DFT results

According to r²SCAN, Na2ReO3 in P63/mcm has a self-trapped hole level depth of 1.43 eV, an energy gain upon hole self-trapping of 0.59 eV and a depth of the self-trapped hole level on O of 0.00 eV.

At the HSE level, In24As7PO56 in C2 shows a theoretical E_gap with SO coupling of 2.53 eV.

According to r²SCAN, the S interstitial (S(i)) in Zr3GeN2 in P63/mmc has a change in total magnetization of the cell upon insertion of one S atom of 0.00 Bohr magnetons.

At the r²SCAN level, Cu3NbSe2S2 in Cmm2 shows a formation energy per atom of -0.67 eV/atom.

At the r²SCAN level, a (100) slab of La5AgS8 in I-4 shows a γ_surf of 0.81 J/m2.

At the r²SCAN level, Pd8TlTe2 in C2/m shows a mean atomic volume of 17.3 Å^3/atom.

At the r2SCAN, against HSE06's band edges level, Zn substituting for Ga (Zn(Ga)) in monoclinic Ga2O3 shows a min(E_T − E_V, E_C − E_T) for the deepest defect level of 1.47 eV and a zinc acceptor binding energy relative to the top of the valence band of 1.47 eV.

According to r²SCAN, Cu4FeSe4 in I-42m has a magnetic moment per atom of 0.44 Bohr magnetons per atom.

At the r²SCAN level, the (131) surface of ScTi5N6 in C2/m shows a γ_surf of 1.47 J/m2.

According to r2SCAN+rVV10, Al2CS in I-42d has a calculated density of 2.69 g/cm3, an energy relative to the most stable decomposition products of -22 meV/atom and an atomisation energy per atom of 5.30 eV/atom.

At the r²SCAN level, ZrNi2 in Fd-3m shows a bulk modulus K of 181 GPa.

According to GGA-PBEsol, Zr5CrSb2 in I4/mcm has a mean atomic volume of 20.7 Å^3/atom.